First-principles data

crystal	symmetry	case	theory	remark	result
BaPtAs2	Cmcm	r2SCAN structure, axes c < a < b	r2SCAN	-	ρλ along the a axis at constant λ 18.7 ×10⁻¹⁶ Ω m²; ρλ along the b axis at constant λ 53.1 ×10⁻¹⁶ Ω m²; ρ₀λ product along c (constant mean free path approximation) 16.1 ×10⁻¹⁶ Ω m²; ρλ product (constant mean free path, from the direction-averaged conductivity) 22.3 ×10⁻¹⁶ Ω m²
adsorbate-free Mo(110)	-	C atom (bonded to H, 2 C and Mo, and to Mo of the surface; C-C 1.43 to 1.48 Å, C-Mo 2.24 Å, C-surface Mo 2.32 Å) of intact adsorbed Mo(C6H6)2, coverage 0.89 × 10¹⁴ cm⁻²	r2SCAN+rVV10	partly dissociated, with a bond stretched by over 18%; at best metastable, as a reacted form is lower	bonded C–H distance 1.16 Å; z − z(top heavy atom of the adsorbate-free surface) 2.3 Å
CH$_{3}$NC(CH$_{3}$)NCO on the (111) surface of copper	-	-	rev-vdW-DF2	-	ΔZPE of adsorption 0.01 eV; q$_{Bader}$(ads) -0.66 e; adsorption-induced work function change at a coverage of one adsorbate per 0.9 nm² -0.76 eV; highest harmonic vibrational frequency of the adsorbate 3065 1/cm
monoclinic HfO$_{2}$	P2$_{1}$/c	substitutional phosphorus on the hafnium site (P$_{Hf}$), q = +1, with off-site relaxation of the phosphorus atom	r2SCAN	-	P self-force constant along the softest principal axis 43.0 eV/Å²; on-site force constant of P along the intermediate principal axis 57.0 eV/Å²; on-site force constant of P along the stiffest direction 65.4 eV/Å²
GaN	-	rhodium interstitial (Rh$_{i}$), N↑ − N↓ equivalent to 2 μB at q = +1 and 1 μB at q = 0	r2SCAN	one vibration describes it poorly; from an extrapolated curve; such values missed their lab check	Huang–Rhys factor S for relaxation in charge state 0 from the geometry of charge state +1 99
InGaZnO$_{4}$ in a low-density amorphous state at 5.24 g/cm³	-	Zn atom (bonded to 4 O at 1.90 to 2.02 Å), melt-quench model no. 5, without defects	r2SCAN	such values missed their lab check; a learned potential made the glass	⁶⁷Zn NMR quadrupolar coupling parameter C_Q -17.3 MHz; asymmetry η$_{Q}$ of the quadrupole coupling tensor 0.50
hydrogenated amorphous silicon carbonitride (a-SiCN:H, 21 at.% H, Si$_{46}$N$_{32}$C$_{26}$H$_{28}$ cell)	-	reaction Si-H + NH3 → Si-NH2 + H2 of one molecule with one Si-H bond, at one 1.49 Å bond picked for a low product, with the attacked Si bonded to 1 H, 2 N and 1 C, and the leaving H to 1 Si	r2SCAN on r2SCAN+rVV10 geometries	not checked against measurements; the glass is a bond-switching model; this glass's gap and easiest reactions may be those of defects	reactant complex energy with respect to the isolated molecule and the empty glass -0.15 eV
otherwise clean Si(001)-2×1, strained by +3.0% in its plane	-	reaction BH2* → BH* + H* (decomposition of an adsorbed fragment; the group's H moves to a surface Si atom that is three or more bonds from its site, and its B atom bonds to a surface Si atom that is two bonds from its site) at the two atoms of one dimer (Si-BH2 and Si-H), 2.51 nm² cell	transition-state theory on RPBE//r2SCAN+rVV10	r2SCAN+rVV10 missed its lab check on barriers; a bare dimer is flat rather than buckled in some state; a spin crossing wasn't calculated; on this stretched face a flat dimer may be lower; the surface rearranged as it relaxed	log10 of the rate constant in s⁻¹ at 400 °C -2.0; log10 of the rate constant in s⁻¹ at 600 °C 1.5; log10 of the rate constant in s⁻¹ at 800 °C 3.7; log10 of the rate constant in s⁻¹ at 1000 °C 5.3
clean TiN(100)	-	reaction [C2H3O2]* + Ru(PhEt)(Et-chd) → [C2H3O2]Ru(PhEt)* + Et-chd (Ru(PhEt)(Et-chd) = (1-ethyl-1,4-cyclohexadiene)(ethylbenzene)ruthenium) at a full inhibitor layer of acetic acid (bound by AcOH → C2H3O2* + ½ H2; 5.6 per nm²), A = 1.78 nm², P = 10 Pa	transition-state theory on optB88-vdW//r2SCAN+rVV10	not checked against measurements; from a constrained structure, not a true saddle; its electronic state is in doubt; the final products' energy is unknown; with estimated vibrations	base-10 logarithm of the per-site net rate in s⁻¹ at 150 °C, assuming no competing reactions -54.0; base-10 logarithm of the per-site net rate in s⁻¹ at 250 °C, assuming no competing reactions -44.0; base-10 logarithm of the per-site net rate in s⁻¹ at 350 °C, assuming no competing reactions -37.1
reactant complex for gas-phase abstraction from NbF$_{5}$ by CH$_{3}$ to give NbF$_{4}$ and CH$_{3}$F	-	2S+1 = 2	r2SCAN-D4//ωB97X-D3(BJ)	not checked against measurements	ΔH_298 with respect to the isolated reactants -22.4 kJ mol⁻¹
lone iridium adatom at an A step on Ir(111) whose edge has magnesium in every second site	-	-	transition-state theory on PBEsol with r2SCAN+rVV10's prefactor	the same calculation in r2SCAN+rVV10 missed its lab check on barriers; the adatom is metastable, as it's lower once it enters or rearranges the surface; the added element's arrangement is assumed	terrace site-to-site jump frequency per path at 25 °C 790 s⁻¹; terrace site-to-site jump frequency per path at 100 °C 65000 s⁻¹; terrace site-to-site jump frequency per path at 250 °C 9.9e+06 s⁻¹; terrace site-to-site jump frequency per path at 400 °C 1.6e+08 s⁻¹
gaseous WO2(OMe)2⁻	-	doublet, anion of: dimethoxodioxotungsten	ωB97X-D3(BJ)	-	zero point energy (ZPE) 2.410 eV
bare W(110)	-	ordered monolayer of the thiol C11H24OS (R-SH → RS* + ½ H2, R = 11-hydroxyundecyl)	rev-vdW-DF2	not checked against measurements; a small difference, which magnifies errors	ΔE per added molecule (3.54 → 4.04 molecules/nm², ΔE < 0 favorable) -2.8 eV; ΔE per added molecule (4.04 → 4.72 molecules/nm², ΔE < 0 favorable) -3.2 eV
hydroxylated α-cristobalite SiO$_{2}$(101) with 4.9 single silanols per nm²	-	reaction O-AlCl2* + H2O → O-AlCl(OH)* + HCl (co-reactant's ligand exchange; following O-H* + AlCl3 → O-AlCl2* + HCl; the grafted Al is bonded to one O and one OH of the surface), 1.63 nm² simulation cell	r2SCAN+rVV10	not checked against measurements	pre-reaction adsorption energy, negative when bound -1.01 eV; energy of the separated products relative to the separated reactants 0.22 eV; E(separated products, best site found) − E(separated reactants) 0.12 eV; reaction energy to the adsorbed product state, referenced to the separated reactants, before desorption -0.29 eV; E$_{des}$ of the gaseous product 0.50 eV
gas-phase reaction SnI4 → SnI3 + I	-	-	a collision-limit estimate on ωB97M-V//PBE0-D3(BJ)	not checked against measurements	common logarithm of an upper bound on the high-pressure-limit rate constant in s⁻¹ at 200 °C -5.4; common logarithm of an upper bound on the high-pressure-limit rate constant in s⁻¹ at 300 °C -1.4; common logarithm of an upper bound on the high-pressure-limit rate constant in s⁻¹ at 400 °C 1.5
interstitial Al in amorphous Zr$_{2}$Al$_{2}$O$_{7}$	-	for q = +3, averaged over cells with only the lowest-energy site of each counted	r2SCAN	this method missed its lab check; a learned potential made the glass	d$_{NN}$ of Al 1.77 Å
bixbyite In$_{2}$O$_{3}$	-	nitrogen–vacancy defect pair (N$_{O}$–V$_{In}$), C1 geometry, q = +2	RPBE at r2SCAN's lattice	the defect has a further local mode, which wasn't calculated	mean N–O distance (defect N to 2 O neighbours) 1.271 Å
amorphous Al$_{2}$O$_{3}$ with 7.2 OH/nm²	-	inhibitor layer of (3-aminopropyl)triethoxysilane (bound by APTES + OH* → SiC9H22NO3* + H2O), 1.11 nm² periodic slab model	rev-vdW-DF2//r2SCAN+rVV10	r2SCAN+rVV10 missed its lab check on layers' densities and losses; another form of the layer is likelier; one patch of a glass that a learned potential made; some protons have moved; the full layer is unfavourable at 200 °C and 100 Pa; the slab has a lower form	ΔE per molecule added, θ = 1.8 → 2.7 nm⁻² -0.15 eV; ΔE per molecule added, θ = 2.7 → 3.6 nm⁻² 1.66 eV
interstitial Se inside the layer in free-standing monolayer 2H-WSe2	-	-	dielectric-dependent range-separated hybrid r2SCAN	the same atoms are lower as another defect; such values missed their lab check	acceptor ionization energy (0/1−) 1.99 eV; (0/1−) charge transition level below the CBM 0.59 eV; ε(0/-1) vs. vacuum -3.78 eV
Ru(0001)-(2×2) with 0.25 ML of O in hcp sites	-	surface Ru atom (bonded to O and 9 Ru, and to B of the adsorbate; 1.2 Å below the adsorbate-free surface's top heavy atom) beside reacted BH3 (split into BH2 (on O and Ru) and H (on Ru)), coverage 0.99 × 10¹⁴ cm⁻²	RPBE ΔSCF on r2SCAN+rVV10 geometries	its lab check passed, but had no case like this; other products may be lower	ruthenium 3d5/2 electron binding energy below the Fermi level after calibration against a single experimental peak 280.06 eV; XPS chemical shift of Ru 3d5/2 from the substrate component 0.06 eV
OH-covered Cu$_{2}$O(100) (5.6 bridging OH per nm²), a model for native Cu oxide	-	reaction O-H* + Hf(MeCp)2Me(OMe) → O-Hf(MeCp)2Me* + MeOH (Hf(MeCp)2Me(OMe) = methoxo(methyl)bis(methylcyclopentadienyl)hafnium), 1.43 nm² periodic slab model	rev-vdW-DF2//r2SCAN+rVV10	not checked against measurements	ΔE$_{rxn}$ (separated reactants → adsorbed products) -0.49 eV; reaction energy between isolated reactants and isolated products -0.21 eV; product desorption energy 0.28 eV
gas-phase dissociation SiH(NMe2)2⁻ → Si(NMe2)2 + H⁻	-	-	ωB97M-V//ωB97X-D3(BJ)	not checked against measurements	ΔE$_{diss}$(0 K) 2.10 eV
anatase TiO2	I41/amd	Fe on Ti's site, charge +2, spin 2, about Cs symmetry, nucleus: O with 1 Fe at 1.84 Å and 2 Ti at 1.98 Å, 1.84 Å from the atom with the most spin	HSE06	a lower, rearranged state exists	oxygen-17 hyperfine interaction tensor eigenvalue closest to zero -2.32 MHz; oxygen-17 hyperfine interaction tensor eigenvalue with the middle absolute value 6.61 MHz; ¹⁷O principal hyperfine coupling constant (largest in magnitude) -12.6 MHz; core correction A$_{1c}$ to the ¹⁷O Fermi-contact hyperfine coupling 0.42 MHz
H-covered 4H-SiC(11$\bar{2}$0)	-	reaction H* + H* → H2(g) (recombinative desorption) at two bonded surface atoms (Si-H and C-H), 1.07 nm² simulation cell	transition-state theory on RPBE//r2SCAN+rVV10	r2SCAN+rVV10 missed its lab check on barriers	log10 of the rate constant in s⁻¹ at 1100 °C 1.7; log10 of the rate constant in s⁻¹ at 1350 °C 3.6; log10 of the rate constant in s⁻¹ at 1600 °C 5.0
peroxide defect (q = +2) formed by hole self-trapping in amorphous In-Ga oxide with In:Ga = 1:2	-	on atoms within a few Å of an O site at the VBM, initial O–Ga bond lengths 1.84, 1.87 and 1.89 Å	DD-PBE0	a learned potential made the glass; not checked against measurements, and a related check on crystals missed; one site in one model	(2+/0) charge transition level below the CBM 2.43 eV; (2+/0) charge transition level above the VBM 1.63 eV
amorphous Ga-Zn oxide (Ga:Zn = 1:1)	-	O atom (neighbours Zn at 1.92 Å (which has 4 O), Zn at 1.93 Å (5 O), Zn at 1.99 Å (4 O), Zn at 2.07 Å (4 O); 2.49 Å from the defect) at interstitial H (charge 0; as H on metal; nearest metals Zn at 1.7 Å, Zn at 2.4 Å, Ga at 2.6 Å, Zn at 2.9 Å and Ga at 3.0 Å)	r2SCAN	a learned potential made the glass; this form is never the stable one in HSE06	isotropic ¹⁷O hyperfine constant a$_{iso}$ -44.0 MHz; ¹⁷O HFC tensor principal value of least magnitude -21.9 MHz; oxygen-17 principal hyperfine parameter A of intermediate magnitude -22.0 MHz; principal ¹⁷O hyperfine coupling constant of largest magnitude -87.9 MHz
gaseous Ni(OH)2	-	name: dihydroxonickel	B2GP-PLYP-D3(BJ)//ωB97X-D3(BJ)	not checked against measurements	IE_ad 10.73 eV
sphalerite-type Al$_{0.75}$Sc$_{0.25}$N with In occupying 12.5% of the cation sublattice	-	zero pressure, one Al$_{30}$Sc$_{12}$In$_{6}$N$_{48}$ SQS	r2SCAN+rVV10	-	cell volume divided by the number of cation sites 23.75 Å^3
WCoB	Pnma	geometry optimized at the r²SCAN level, axis convention b < a < c	HSE06 + Boltzmann transport with a constant relaxation time	the same calculation in r2SCAN missed its lab check on Hall coefficients for a constant mean free path	295 K ordinary Hall coeff. (low field, B along a, − for electrons, + for holes) 4.78 ×10⁻¹⁰ m³/C; ordinary R$_{H}$ at 295 K (H ∥ b, low-field limit, negative if electron-like) 8.71 ×10⁻¹⁰ m³/C; 295 K low-field ordinary Hall coefficient (B along c, electrons negative, holes positive) -11.6 ×10⁻¹⁰ m³/C; ordinary ⟨R$_{H}$⟩ (295 K, B → 0, orientation average) 0.625 ×10⁻¹⁰ m³/C
CoAl	Pm-3m	free-standing 0.55 nm diameter [100] nanowire, 6 atoms per repeat, as Al3Co3, 300 K, current along the wire	PBEsol	not checked against measurements; its moments gain little, and may vanish with more k-points	ballistic conductance 3.21 G₀; ballistic conductance per unit cross-sectional area 1.04 ×10¹⁵ S/m²; Sharvin conductance per unit area relative to the bulk value 2.14; fraction of bulk conductivity at the same constant scattering time 1.66; majority-spin fraction of the ballistic conductance 48 %
the reaction SiI3* → SiI2* + I* on Ni/Si-terminated NiSi(111)	-	-	rev-vdW-DF2	not checked against measurements; the surface itself rearranges; a bond is so stretched that an adsorbate may be little more than its pieces	energy of reaction with all species adsorbed separately -0.79 eV
RhGe4	P3121	r2SCAN structure	r2SCAN + SOC	-	Sharvin conductance per unit area through the (0001) plane 0.300 ×10¹⁵ S/m²; Sharvin conductance per unit area through the (10$\bar{1}$0) plane 0.182 ×10¹⁵ S/m²; Sharvin conductance per unit area through the (11$\bar{2}$0) plane 0.180 ×10¹⁵ S/m²; Sharvin conductance per unit area through the (10$\bar{1}$1) plane 0.230 ×10¹⁵ S/m²